First-principles data

r2SCAN run on Sc3InS6 (space group C2/c), (26-1) face finished: surface formation energy = 0.47 J/m2
r2SCAN run on TaV2W2Si10 (space group I4/mmm), (105) surface finished: surface formation energy = 2.30 J/m2
r2SCAN run on Mn2Co3Al (space group Cmmm), (010) face finished: surface formation energy = 2.31 J/m2
r2SCAN run on La2IrCu3 (space group Pmmn), (120) face finished: surface formation energy = 1.06 J/m2
r2SCAN run on Ni3Pt2 (space group P-1), (101) face finished: surface formation energy = 1.84 J/m2
r2SCAN run on Cd2ZnS3 (space group Imm2), (010) face finished: surface formation energy = 0.49 J/m2
r2SCAN run on Ag16In8B8OS31 (space group P1), (1-10) face finished: surface formation energy = 0.35 J/m2
r2SCAN+rVV10 run on scandium carbodiimide (Sc2(CN2)3) (space group R-3c), (11-20) face finished: surface formation energy = 0.80 J/m2
r2SCAN+rVV10 run on Sc3Bi2Se (space group P6_3/mmc), (10-12) face finished: surface formation energy = 1.03 J/m2
r2SCAN run on Ag2CdGeS4 (space group Pna21), (210) surface finished: surface formation energy = 0.28 J/m2
r2SCAN run on Hf3TiO8 (space group I-42m), (001) surface finished: surface formation energy = 1.33 J/m2
r2SCAN run on Sc3GeN (space group P4/mbm), (001) face finished: surface formation energy = 1.27 J/m2
r2SCAN+rVV10 run on Cs2WSe4 (space group Pnma), (210) face finished: surface formation energy = 0.24 J/m2
r2SCAN+rVV10 run on Sr2BeO3 (space group C2/c), (010) surface finished: surface formation energy = 1.01 J/m2
r2SCAN+rVV10 run on La5SnSe4 (space group I4/m), (001) face finished: surface formation energy = 0.71 J/m2
r2SCAN run on HfTi2 (space group P6/mmm), (11-22) face finished: surface formation energy = 2.08 J/m2
r2SCAN run on yttrium molybdate (Y2Mo3O12) (space group Pba2), (110) face (remark: perhaps lowered by a distortion) finished: surface formation energy = 0.56 J/m2
r2SCAN run on monazite-type strontium selenate, (010) face finished: surface formation energy = 0.38 J/m2
r2SCAN run on CrNi6Cu (space group P4/mmm), (113) face finished: surface formation energy = 2.35 J/m2
r2SCAN run on ZrTaSi (space group Pnma), (001) face finished: surface formation energy = 2.47 J/m2
r2SCAN+rVV10 run on Zr3Pd3Sb4 (space group I-43d), (110) face finished: surface formation energy = 1.36 J/m2
r2SCAN run on LiY3Zn2 (space group P-3m1), (10-12) surface finished: surface formation energy = 1.16 J/m2
r2SCAN+rVV10 run on hcp hafnium, (11-20) face finished: surface formation energy = 2.21 J/m2
r2SCAN run on TiW2Re (space group Immm), (103) face finished: surface formation energy = 3.59 J/m2
r2SCAN run on YNbN2 (space group P6_3/mmc), (10-12) face finished: surface formation energy = 1.93 J/m2
r2SCAN run on LiPdSi (space group P6_3/mmc), (10-12) face finished: surface formation energy = 0.85 J/m2
r2SCAN run on K3BrCl2 (space group P-3m1), (10-13) surface finished: surface formation energy = 0.21 J/m2
r2SCAN run on CaMoO4 (space group C2/m), (010) surface finished: surface formation energy = 0.37 J/m2
r2SCAN+rVV10 run on Nd5GaBi3 (space group P63/mcm), (10-10) surface finished: surface formation energy = 0.91 J/m2
r2SCAN run on YCo2Ge2 (space group I4/mmm), (103) surface, no spin finished: surface formation energy = 1.49 J/m2
r2SCAN run on Ag3P2O7 (space group Imma), (011) face finished: surface formation energy = 0.48 J/m2
r2SCAN+rVV10 run on CsI4 (space group P2_1/c), (010) face finished: surface formation energy = 0.23 J/m2